DFT results

Mo(110), with half a layer of O in threefold hollows (2×1), O atom (bonded to C, and to 2 Mo of the surface) of intact adsorbed acetone, coverage 0.89 per nm² | r2SCAN+rVV10 | internuclear distance of the oxygen-carbon bond: 1.25 Å | minimum O–Mo bond distance to the substrate: 2.19 Å | d$_{max}$(O–Mo_surf): 2.26 Å | height h above the top non-H atom of the adsorbate-free slab: 0.7 Å
ZB GaAs, point defect La$_{\mathrm{Ga}}$, neutral, La relaxed off-center, defect concentration 1 × 10²⁰ cm⁻³ | PBEsol (partly with r2SCAN force constants) + T-matrix and Boltzmann transport (remark: the same calculation in r2SCAN missed its lab check; from a small supercell, whose images affect the defect strongly) | average phonon-defect scattering rate at 0.5 THz due to force-constant changes only: 0.17 ns⁻¹ | average phonon-defect scattering rate at 1 THz due to force-constant changes only: 4.5 ns⁻¹ | average phonon-defect scattering rate at 1.5 THz due to force-constant changes only: 110 ns⁻¹ | average phonon-defect scattering rate at 2 THz due to force-constant changes only: 92 ns⁻¹ | average phonon-defect scattering rate at 3 THz due to force-constant changes only: 77 ns⁻¹ | average phonon-defect scattering rate at 4 THz due to force-constant changes only: 69 ns⁻¹
Rh/Cu(111) (single adatom), before reaction with the surface | RPBE (remark: the same calculation in r2SCAN+rVV10 missed its lab check) | binding energy relative to the free atom (positive = bound): 2.98 eV
freestanding (100)-oriented brookite (Pbca) TiO$_{2}$ film 6 cation layers thick, hkl for a 9.2 × 5.4 × 5.1 Å cell, ε$_{biax}$ = -2%, bare | HSE06 on r2SCAN+rVV10 geometries (remark: this method missed its lab check; the k-mesh can miss a band edge) | E$_{vac}$ − E$_{VBM}$(bulk) averaged over both surfaces: 8.70 eV
β-Si$_{3}$N$_{4}$(0001) terminated with 6.0 NH$_{2}$/nm² and 6.0 NH/nm², 1.50 nm² supercell | HSE06//r2SCAN+rVV10 | E$_{v}$ of the slab relative to E$_{vac}$: -4.84 eV | E$_{LUMO}$ − E$_{vac}$ of the slab: -0.63 eV
orthorhombic LaPdCd$_{2}$ in Cmcm, No. 63, at the r2SCAN equilibrium geometry, lattice constants ordered a < c < b | LAK + Boltzmann transport with a constant mean free path (remark: the same calculation in r2SCAN missed its lab check; a component's sign depends on the scattering that is assumed; so anisotropic that a polycrystal's value can lie far from the mean) | initial slope dρ_H/dB of the ordinary Hall resistivity for B ∥ a at 295 K (negative if electron-like): 0.758 ×10⁻¹⁰ m³/C | ordinary R$_{H}$ (B ∥ b, B → 0, 295 K): 4.92 ×10⁻¹⁰ m³/C | ordinary weak-field Hall coefficient at 295 K with the field along the c axis (negative for electron-like carriers): 4.38 ×10⁻¹⁰ m³/C | orientationally averaged weak-field ordinary Hall coefficient at 295 K: 3.35 ×10⁻¹⁰ m³/C
F_O in amorphous In-Ga-Zn-O (In:Ga:Zn = 3:2:1), for E$_{F}$ at the conduction band minimum and ½F$_{2}$ and ½O$_{2}$ reservoirs, at the oxygen site formerly bound to gallium at 1.88 and 1.89 Å and indium at 2.25 and 2.29 Å | HSE06 (relaxed in HSE06) (remark: a learned potential made the glass; not checked against measurements; one site in one model) | defect formation energy E^f[X^q] for q = +1: -0.42 eV
reaction (Cp)* → CHCHCHCHCH* on Si-terminated C49-TiSi2(021) (axes a < c < b) | rev-vdW-DF2 (remark: this method missed its lab check) | activation energy from the adsorbed reactant: 0.87 eV
dissociative ionization of gaseous AsO$_{2}$F into AsO$_{2}$ + F⁺ + 2 e⁻ by electron impact | PBE0-D3(BJ)//ωB97X-D3(BJ) (remark: not checked against measurements) | E$_{th}$ (thermochemical, 0 K): 21.14 eV
gas-phase ion-pair formation e⁻ + NEtMe2 → NEtMe⁺ (rearranged) + CH3⁻ + e⁻, parent molecule: ethyldimethylamine | B2GP-PLYP-D3(BJ)//ωB97X-D3(BJ) (remark: not checked against measurements) | E$_{th}$ (thermochemical, 0 K): 8.37 eV
InGaZnO4 (R3m) with Sc on 25% of the Ga sites (3.1×10²¹ cm⁻³), crystal with Ga and Zn in separate layers, periodic array of neutral dopants, at the undoped r2SCAN lattice, no spin-orbit coupling | HSE06 on r2SCAN geometries (remark: not checked against measurements) | host-band free-carrier density normalised to the dopant density: 0.00 | theoretical forbidden energy gap of the dopant-free host: 2.996 eV | theoretical HOMO–LUMO gap of the doped supercell over the sampled k-points: 3.238 eV
polar orthorhombic HfO$_{2}$ (space group Pca2_1) with 6.25% of the cations replaced by Gd and 6.25% by Nb, fully relaxed, one Hf$_{28}$Gd$_{2}$Nb$_{2}$O$_{64}$ special quasirandom structure (SQS), single-domain, x_1 along the long axis and x_3 along P, with P referenced to fluorite | r2SCAN+rVV10 (remark: not checked against measurements) | C$_{11}$: 386 GPa | C$_{22}$: 404 GPa | C$_{33}$: 388 GPa | C$_{23}$: 131 GPa | C$_{13}$: 115 GPa | C$_{12}$: 150 GPa
amorphous Ga2O3, O atom (neighbours Ga at 1.84 Å (which has 5 O), Ga at 1.87 Å (5 O), Ga at 1.90 Å (3 O); 3.86 Å from the defect) at an O vacancy holding one H (charge 0; as H on metal; the missing O was bonded to 3 Ga; nearest metals Ga at 1.8 Å, Ga at 2.0 Å, Ga at 2.2 Å, Ga at 3.2 Å and Ga at 3.3 Å) | HSE06 on r2SCAN geometries (remark: not checked against measurements; a learned potential made the glass; this form is never the stable one in HSE06) | ¹⁷O isotropic hyperfine coupling constant: -53.7 MHz | smallest-magnitude principal value of the ¹⁷O hyperfine tensor: -45.0 MHz | intermediate-magnitude principal value of the ¹⁷O hyperfine tensor: -45.2 MHz | principal value of A(¹⁷O) with the largest magnitude: -70.8 MHz
H loss from adsorbed CH$_{2}$CHCH$_{2}$ to give CH$_{2}$CHCH* and H* on the Co/Si termination of CoSi(100) in the presence of preadsorbed Si (13.7 atoms nm⁻²), supercell area of 1.17 nm² | harmonic transition-state theory on rev-vdW-DF2 (remark: this method missed its lab check on clean surfaces' barriers; the surface itself rearranges; the barrier may be far too high, as the path may not begin at the reactant's lowest pose) | 300 °C reverse rate constant per site at unit coverages, log10(k/s⁻¹): -1.9
polar orthorhombic HfO$_{2}$ (space group Pca2_1) with 12.5% of the cations replaced by Lu and 12.5% by Ta, fully relaxed, one Hf$_{24}$Lu$_{4}$Ta$_{4}$O$_{64}$ special quasirandom structure (SQS), single-domain, x_1 along the long axis and x_3 along P, with P referenced to fluorite | HSE06 hybrid DFT (remark: not checked against measurements) | e$_{33}$: -1.36 C/m² | e$_{31}$: -2.18 C/m² | e$_{32}$: -1.48 C/m² | e$_{15}$: -0.36 C/m² | e$_{24}$: 0.58 C/m²
cubic Mg$_{3}$TiNi$_{2}$ in Fd$\bar{3}$m, No. 227, at the r2SCAN equilibrium geometry | LAK | ballistic conductance per unit area across the (001) plane: 0.326 ×10¹⁵ S/m² | ballistic conductance per unit area across the (110) plane: 0.330 ×10¹⁵ S/m² | ballistic conductance per unit area across the (111) plane: 0.339 ×10¹⁵ S/m²
the aqueous equilibrium C3H7NO2S ⇌ C3H6NO2S⁻ + H⁺, ligand, in any protonation state: L-cysteinate | ωB97M-V/SMD//B3LYP-D4 with 12 explicit outer waters plus a DLPNO-CCSD(T) correction found without them (remark: the method's mean absolute error on like measurements is 1.0 log units) | −log K$_{a}$ at 25 °C: 8.4
unsupported 6-cation-layer (100) slab cleaved from ferroelectric o-HfO$_{2}$ (Pca21), polar axis: c, adsorbed H$_{2}$O: 2 per face, cell area: 25 Å² | HSE06 on r2SCAN+rVV10 geometries (remark: this method missed its lab check; sensitive to the arrangement of H; the k-mesh can miss a band edge) | E$_{vac}$ − E$_{VBM}$(bulk) averaged over both surfaces: 6.96 eV
dimerized Si(100)-(2×1) with one terminal Si-Cl bond per dimer atom, etch step (*Si)2(*SiCl)SnCl + HCl(g) → (*Si)(*SiCl)SnCl2 + *SiH (HCl breaking the Sn-Si back bond; Sn in place of the reacting Si atom), cell area 1.18 nm² | r2SCAN+rVV10 (remark: its k-points omit Γ, so the gap may be too wide) | highest occupied level of the slab relative to the vacuum level before reaction: -6.24 eV | slab conduction band minimum (CBM) including surface states, relative to vacuum, before reaction: -4.77 eV
amorphous SiO$_{2}$ with 4.1 OH groups/nm², surface O atom (bonded to Si, and to Hf of the adsorbate; accepting an H bond from O; 0.6 Å below the adsorbate-free surface's top heavy atom; one of 2 alike) beside the adsorbed product of the step O-H* + O-Hf(C5H5)(NMe2)2* → (O)2Hf(C5H5)(NMe2)* + HNMe2 (earlier: HfCp(NMe2)3 binds at O-H and loses NMe2 as HNMe2), areal coverage of 0.69 per square nanometer | r2SCAN on r2SCAN+rVV10 geometries (remark: one small patch, and a learned potential made the glass; the surface is metastable, as it has a lower form; the product may have lower forms) | ground-state Bader charge of O: -1.47 e | QTAIM charge of O in the presence of the core hole, including the hole's charge: -0.84 e
amorphous InGaZnO4 (cooled at 270 K/ps), Ga atom (neighbours O at 1.85, 1.87 and 1.93 Å; H at 1.57 Å; nearest metal Zn at 3.00 Å; 1.57 Å from the defect) at an O vacancy holding one H (charge -1; as H on metal; the missing O was bonded to 2 In, 1 Ga and 1 Zn; nearest metals In at 1.9 Å, Ga at 1.9 Å, Zn at 2.0 Å, In at 2.7 Å and Ga at 3.6 Å) | r2SCAN meta-GGA (remark: not checked against measurements; a learned potential made the glass; it may ionize in a larger cell; metals trap two of the electrons, and in HSE06 such forms are almost never as stable as charge +1; without the cell's charged background, about 0.2 eV higher per unit of positive charge; with the core hole its sign may differ) | initial-state Ga 1s core-level binding energy shift relative to the Ga average in the defect-free film: 0.26 eV | initial-state ΔBE(Ga 1s) vs. the same atom without the defect: 0.03 eV
the intermediate in the aqueous cleavage of the Si-N bond of Si(OH)3-NHSi(CH3)3 (a cluster model of SiCN) by H3PO4, 3 further explicit waters, etchant at 1 mol/L, associative path; at this point: adduct | ωB97M-V/SMD//B3LYP-D4 | Wiberg bond index of the Si–N bond to the leaving group: 0.44 | IAO-derived charge of the silicon center: 1.84 e | leaving-nitrogen IAO charge: -0.92 e
a-In-Zn-O (cation ratio In:Zn = 1:5), O atom (bonded to 4 Zn; 3.87 Å from the defect) at interstitial H (charge +1; as a hydroxyl; nearest metals Zn at 2.4 Å, Zn at 2.4 Å, Zn at 2.4 Å, Zn at 2.5 Å and Zn at 2.5 Å) | LAK on r2SCAN geometries (remark: such values missed their lab check; a learned potential made the glass) | ¹⁷O QCC (C_Q): 2.57 MHz
cubic C in Fd$\bar{3}$m, No. 227, nearest-neighbor O$_{\mathrm{C}}$–V$_{\mathrm{C}}$ pair, charge 0, spin 1, about C3v symmetry, nucleus: C with 4 C at 1.50 to 1.56 Å, 1.5 Å from the atom with the most spin, mean of 6 alike | HSE06 hybrid DFT | isotropic ¹³C hyperfine coupling constant: -6.88 MHz | dipolar ¹³C hyperfine coupling constant T (A∥ = a$_{iso}$ + 2T): 1.10 MHz | Voronoi spin population of the atom: 0.004 electrons | integrated s spin density inside the atomic PAW sphere: -0.002 electrons | spin-up minus spin-down p occupation in the atom's PAW sphere: -0.007 electrons
the aqueous cleavage of the Ge-O bond of Ge(OH)3-OGeH3 (a cluster model of GeO2) by OH⁻, 3 further explicit waters, etchant at 1 mol/L, associative path | r2SCAN-D4/SMD//B3LYP-D4 (remark: this method missed its lab check) | ΔG‡ at 25 °C (maximum rise in G from the reactants or any prior minimum): 32.1 kJ/mol | log10(k$_{Eyring}$/s⁻¹) per bond at 25 °C with 1 mol/L etchant: 7.2
cyclo-C(CHCH$_{3}$)CHCHCHCH adsorbed on Ru(10$\bar{1}$1) | detailed balance with unit sticking on r2SCAN+rVV10//rev-vdW-DF2 (remark: the same calculation in rev-vdW-DF2 missed its lab check on binding energies) | log10(k$_{d}$/s⁻¹) for desorption at 200 °C: -28.8 | log10(k$_{d}$/s⁻¹) for desorption at 300 °C: -20.4 | log10(k$_{d}$/s⁻¹) for desorption at 400 °C: -14.6
4H-SiC, nearest-neighbor Ti$_{\mathrm{Si}}$–H$_{\mathrm{i}}$ pair, 4H, q = -1, Cs symmetry | PBEsol at r2SCAN's lattice | H–Ti bond length at the defect: 1.756 Å
gas-phase dissociative electron attachment e⁻ + AlCl(OtBu) → Al(OtBu) + Cl⁻ | PBE0-D3(BJ)//ωB97X-D3(BJ) (remark: not checked against measurements) | E$_{th}$ (thermochemical, 0 K): -0.43 eV
[Al(C$_{4}$H$_{4}$O$_{6}$)(H$_{2}$O)$_{4}$]+ (solvent: water), octahedral, singlet, ligand bound by 1 alcohol O and 1 carboxyl O, protonated at alcohol O and carboxyl O; ligand, in any protonation state: L-tartrate | ωB97M-V/SMD//B3LYP-D4 with no outer waters | Wiberg bond order from Al to the ligand's alcohol O: 0.48 | Al–O(carboxy) WBI: 0.42 | lowest Wiberg index between aluminum and an aqua ligand: 0.34 | maximum Al–OH₂ Wiberg bond index: 0.36
the aqueous reaction H2SO4 + Si(OH)2(OSiH3)2 → Si(OH)2(OSiH3)(OS(O)2(OH)) + SiH3(OH), undissociated molecules at 1 mol/L in pure water, no explicit solvent | r2SCAN-D4/SMD//B3LYP-D4 (remark: checked against only a few measurements) | Gibbs free energy of reaction at 25 °C: 21.6 kJ/mol
bare Pt(111), reaction MoCp2H2 → MoH(C5H5)2* + H* (MoCp2H2 = bis(cyclopentadienyl)dihydridomolybdenum), 1.07 nm² cell | RPBE//r2SCAN+rVV10 (remark: r2SCAN+rVV10 missed its lab check on barriers; its electronic state is in doubt) | TS energy relative to separated reactants: -0.02 eV
gaseous Ni(allyl)2⁻, doublet, anion of: bis(allyl)nickel | ωB97X-D3(BJ) | shortest centre–ligand Ni–C bond distance: 1.984 Å | largest Ni–C separation between centre and ligand: 2.201 Å | allyl-Ni-allyl angle: 166 degrees